Calculated properties

crystal & symmetry & system & functional & remark & N 1s binding energy shift relative to defect-free bulk in the initial-state approximation (single atom 2.7 Å from the defect centre) [eV] & average change in nitrogen 1s binding energy from its perfect-crystal value for 2 atoms 3.5 Å from the defect center (initial-state approximation) [eV] & N 1s binding energy shift relative to defect-free bulk in the initial-state approximation (single atom 3.9 Å from the defect centre) [eV] & average change in nitrogen 1s binding energy from its perfect-crystal value for 2 atoms 4.1 Å from the defect center (initial-state approximation) [eV] & N 1s binding energy shift relative to defect-free bulk in the initial-state approximation (single atom 4.4 Å from the defect centre) [eV] & average change in nitrogen 1s binding energy from its perfect-crystal value for 2 atoms 4.5 Å from the defect center (initial-state approximation) [eV] \\
\hline
wurtzite GaN & P63mc & O on N's site next to a vacancy of N, charge 0 & DFT-r2SCAN & such values missed their lab check & 0.10 & 0.10 & 0.15 & 0.06 & -0.18 & 0.09 \\